Computed values

Crystal & System & Theory & Remark & Result \\
\hline
the reaction MoHCp(CO)2* → MoHCp(CO)* + CO* on Mo(110) & - & harmonic transition-state theory on optB88-vdW//rev-vdW-DF2 & the same calculation in rev-vdW-DF2 missed its lab check on barriers & log10 of the forward rate constant in s⁻¹ (200 °C) 8.7; log10 of the forward rate constant in s⁻¹ (300 °C) 9.5; log10 of the forward rate constant in s⁻¹ (400 °C) 10.0; log10 of the backward rate constant in s⁻¹ (300 °C, per site at unit coverages) 10.2 \\
CH2C(CH2)CHO(a) → CH2C(CH2)CO(a) + H(a) on the Ru(10-11) facet & - & harmonic transition-state theory on RPBE//rev-vdW-DF2 & - & log10 of the forward rate constant in s⁻¹ (200 °C) 9.0; log10 of the forward rate constant in s⁻¹ (300 °C) 9.7; log10 of the forward rate constant in s⁻¹ (400 °C) 10.2; log10 of the backward rate constant in s⁻¹ (300 °C, per site at unit coverages) 7.6 \\
reaction CF3C(O)2CHC(CF3)O* → hfac* + O* on Rh(111) & hfac: hexafluoroacetylacetonate & harmonic transition-state theory on rev-vdW-DF2 & this method missed its lab check on barriers & log10 of the forward rate constant in s⁻¹ (200 °C) 10.3; log10 of the forward rate constant in s⁻¹ (300 °C) 10.7; log10 of the forward rate constant in s⁻¹ (400 °C) 11.0; log10 of the backward rate constant in s⁻¹ (300 °C, per site at unit coverages) 3.2 \\
reaction cyclo[CCHCHCHCHCH]* → CHCHCHCHCHC* on Si-terminated tetragonal MoSi2(112) & - & harmonic transition-state theory on r2SCAN+rVV10//rev-vdW-DF2 & the same calculation in rev-vdW-DF2 missed its lab check on barriers; the surface itself rearranges; a much lower path may exist & log10 of the forward rate constant in s⁻¹ (200 °C) -12.2; log10 of the forward rate constant in s⁻¹ (300 °C) -7.9; log10 of the forward rate constant in s⁻¹ (400 °C) -4.9; log10 of the backward rate constant in s⁻¹ (300 °C) -1.4 \\